Calculated properties

formula, case, functional, remark, energy of the final state relative to the neutral site alone and HF in the gas [eV]
regular Hf-O bond near the interface of HfO2/nitrided SiO2 on Si(001), "1.1 Å into the amorphous SiO2 from interface 2, the first interface of SiO2 with HfO2, total charge 0, reaction: Hf-O + HF → Hf-F + H-O", RPBE, one path at one site in one model; may include a change elsewhere in the stack; the end is hardly a minimum; not checked against measurements, 2.11
O-vacancy defect near the interface of an amorphous HfO2 film on amorphous SiO2 (model #2), "1.2 Å into the amorphous SiO2 from interface 1, total charge 0, reaction: Si-Si + HF → Si-F + H-Si", HSE06, one path at one site in one model; an end point may not be fully relaxed; may include a change elsewhere in the stack; the products have a lower arrangement; not checked against measurements, -0.47
regular silicon–oxygen bond near the interface of amorphous SiO2 on β-Ga2O3(-201), "1.7 Å into the amorphous SiO2 from interface 1, total charge 0, reaction: Si-O + HF → Si-F + H-O", HSE06, one path at one site in one model; the bonds that change differ from those named; an end point may not be fully relaxed; not checked against measurements, -0.92